Calculated properties

Formula; Space group; System; Functional; Remark; Formation energy [eV]
intermetallic Nb5Ru; P4/mmm; neutral vacancy on the Nb sublattice (site 1 of 3), Nb-rich case, periodic cell with 24 atoms; HSE06 hybrid DFT; doubtful: it includes the strain energy of another functional's geometry; 3.53
intermetallic Pd2Au8Al; P-1; neutral vacancy on the Pd sublattice, 33 atoms per supercell, pure elements as reference; DFT (PBEsol); -; 1.00